Simulation summary

Within PET-OMat-S (machine-learned potential), cubic V6PtSi in Pm-3, cubic ((001) plane strained biaxially by -2.25%, remaining dimensions unchanged) is found to have an energy difference ΔE with respect to the unstrained lattice of 21.15 meV/atom and an average in-plane stress (tensile positive) of -11.84 GPa. rhombohedral In2GaAlO6 in R3, rhombohedral (-2.4% uniaxial deformation along [1-100]) was studied in MACE-MPA-0 (machine-learned potential), where its energy difference ΔE with respect to the unstrained lattice equals 4.873 meV/atom and its uniaxial stress (tension positive) equals -5.953 GPa. rhombohedral SiGe in R3m, rhombohedral ((0001) biaxial strain, ε = +1%) was studied in Tersoff (force field), where its energy difference ΔE with respect to the unstrained lattice equals 2.614 meV/atom and its average in-plane stress (tensile positive) equals 1.940 GPa. InAs (indium monoarsenide) ((111) plane strained biaxially by +2.4%, remaining dimensions unchanged) was studied in PBEsol, where its energy difference ΔE with respect to the unstrained lattice equals 12.54 meV/atom and its average in-plane stress (tensile positive) equals 2.856 GPa. Within PET-OMAD-S (machine-learned potential), hexagonal SrGa2 (strontium digallide) in P6/mmm, hexagonal (+1.6% uniaxial deformation along [1-100]) is found to have an energy difference ΔE with respect to the unstrained lattice of 1.615 meV/atom and a uniaxial stress (tension positive) of 1.279 GPa. Within non-SCC DFTB (tight binding), trigonal C2Si in P3m1, trigonal ((0001) biaxial strain, ε = -3.6%) is found to have an energy difference ΔE with respect to the unstrained lattice of 50.34 meV/atom and an average in-plane stress (tensile positive) of -25.90 GPa. Zr3Si3N8 in R3 (+2.4% biaxial strain in the (0001) plane, other dimensions held) was studied in PBEsol, where its energy difference ΔE with respect to the unstrained lattice equals 13.65 meV/atom and its average in-plane stress (tensile positive) equals 7.298 GPa. VF2 in P42/mnm (-1% biaxial strain in the (001) plane) was studied in MACE-MPA-0 (machine-learned potential), where its energy difference ΔE with respect to the unstrained lattice equals 0.879 meV/atom and its average in-plane stress (tensile positive) equals -1.115 GPa. Within rigid-ion Morse (force field), monoclinic MgGeO3 (magnesium metagermanate) in C2/m, monoclinic ((001) biaxial strain, ε = +1%) is found to have an energy difference ΔE with respect to the unstrained lattice of 1.752 meV/atom and an average in-plane stress (tensile positive) of 2.525 GPa. tetragonal Zr3HfO8 in P-4m2, tetragonal ((001) plane strained biaxially by +2%, remaining dimensions unchanged) was studied in PET-OMat-S (machine-learned potential), where its energy difference ΔE with respect to the unstrained lattice equals 15.43 meV/atom and its average in-plane stress (tensile positive) equals 10.24 GPa. rhombohedral Ta4VC5 in R-3m, rhombohedral ((0001) biaxial strain, ε = -1%) was studied in PET-OMat-S (machine-learned potential), where its energy difference ΔE with respect to the unstrained lattice equals 3.899 meV/atom and its average in-plane stress (tensile positive) equals -5.838 GPa. orthorhombic CsCu2Cl3 in Cmcm, orthorhombic ((001) biaxial strain, ε = +3%) was studied in r²SCAN, where its energy difference ΔE with respect to the unstrained lattice equals 1.714 meV/atom and its average in-plane stress (tensile positive) equals 0.427 GPa. Within LDA, trigonal Sn2PtSe6 in P-3m1, trigonal (-1.2% uniaxial deformation along [11-20]) is found to have an energy difference ΔE with respect to the unstrained lattice of 0.953 meV/atom and a uniaxial stress (tension positive) of -1.133 GPa. WMoSSe3 in P3m1 (+1.6% uniaxial strain along [11-20], other dimensions held) was studied in MACE-MPA-0+D3(BJ) (machine-learned potential), where its energy difference ΔE with respect to the unstrained lattice equals 3.190 meV/atom and its uniaxial stress (tension positive) equals 3.141 GPa. orthorhombic Ni2AuAg in Pmm2, orthorhombic (-2% uniaxial deformation along [100]) was studied in MACE-MPA-0 (machine-learned potential), where its energy difference ΔE with respect to the unstrained lattice equals 2.690 meV/atom and its uniaxial stress (tension positive) equals -3.118 GPa. orthorhombic AgMg2GaSe4 in Pmn21, orthorhombic ((010) biaxial strain, ε = +2.4%) was studied in r²SCAN+D4, where its energy difference ΔE with respect to the unstrained lattice equals 7.209 meV/atom and its average in-plane stress (tensile positive) equals 1.900 GPa.